MgRh2Al (space group Fm-3m) by PBEsol -> single-crystal elastic constant C44 100.5 GPa, ν (Hill average) 0.263, longitudinal acoustic velocity (polycrystalline average) 6.227 km/s, polycrystalline shear wave velocity 3.531 km/s, Debye temperature from elastic wave velocities 488.5 K